DFT results

According to a thermal average over PBEsol's bands (fitted to HSE06's), germanium disulphide (P4_2/nmc, no. 137) has a m*h,cond (HSE06 bands) of 1.074 m0. According to r²SCAN, the (101) surface plane of strontium oxyorthosilicate (I4/mcm, no. 140) (remark: may be polar) has a surface formation energy of 1.4 J m-2. At the HSE level, TaNb2O6 (P2_1/c, no. 14) shows a static εr of 24. At the HSE level, Sr3SbBO3 (P6_3/mmc, no. 194) shows a lattice thermal conductivity along the most conductive direction at room temperature from the Boltzmann transport equation with HSE06 of 2.57 W/m·K. According to G0W0@r2SCAN, Tc2Si (Pnma) (start: r²SCAN) has a G0W0 quasiparticle lifetime of electrons 2 eV above the Fermi level of 4.6 fs, a hot-electron inelastic mean free path at 2 eV calculated with G0W0 of 1.1 nm, a hot-hole lifetime at 2 eV (G0W0) of 3.9 fs, a G0W0 hole inelastic mean free path at 2 eV of 1.0 nm and a hot-electron inelastic mean free path at 5 eV calculated with G0W0 of 0.8 nm. At the r2SCAN+rVV10 level, the (01-18) surface plane of ZnAlAsTe (R3m, no. 160) shows a surface formation energy of 0.7 J m-2. According to DFT-LDA, the (131) surface plane of MoCr3 (Cmcm, no. 63) (no spin) has an E_vac − EF of 4.2 eV. At the r²SCAN level, TaMnPd6 (P4/mmm, no. 123) shows a calculated density of 12.05 g/cm^3, a formation energy with respect to competing phases of -39 meV/atom, a crystal binding energy relative to isolated atoms of 4.95 eV per atom and a D(EF) of 0.25 per eV per atom.